HSE12 run on Ta3W5 [Im-3m] finished: volume = 16.4 A^3/atom
vdW-DF run on La2NiSn [R3m] finished: volume = 28.0 A^3/atom